Calculated properties

Q: What does DFT (LDA) give for AgTe2Se (I4/mmm) (remark: doubtful: it includes the strain energy of another functional's geometry)?
A: The AgTe₃–AgSe₃ mixing energy (Im3̄m endmembers as reference) is -25.66 meV per atom.